When the F dopant at the O site of amorphous In-Ga-O with cation ratio In:Ga = 2:1 (mean over 5 sites with 1 In + 1 Ga around the defect's anion, Fermi level at the conduction band minimum, against ½F2 and ½O2) is calculated with HSE06 (remark: a learned potential made the glass; not checked against measurements), the formation energy (charge +1) is -1.34 eV. We ran HSE06 on Ti replacing one W atom in an isolated Janus WSSe monolayer of 2H type (remark: such sites, shapes and spins missed their lab check) and found that its distance from the Ti atom to its nearest neighbour, S (charge +1) is 2.41 Å, its Bader charge of the Ti atom (charge +1) is 1.67 e, its distance from the Ti atom to its nearest neighbour, S (charge 0) is 2.40 Å, its Bader charge of the Ti atom (charge 0) is 1.65 e, its net spin moment (charge -1) is 1 μB and its distance from the Ti atom to its nearest neighbour, S (charge -1) is 2.38 Å. We ran r2SCAN on a single interstitial La atom in a-Y₂Si₂O₇ (mean over cells' lowest sites) (remark: not checked against measurements; a learned potential made the glass) and found that its transition level above valence band (+3/+1) is 3.29 eV. When Mo on Hf's site in HfB2 [P6/mmm] (rich limits set by the pure elements or spontaneous vacancies, ignoring other compounds) is calculated with optB86b-vdW on r2SCAN geometries (remark: not checked against measurements; may not be converged with the cell's size), the solution energy (Hf-rich, Mo from bulk Mo) is 2.40 eV and the solution energy (B-rich, Mo from bulk Mo) is -0.72 eV.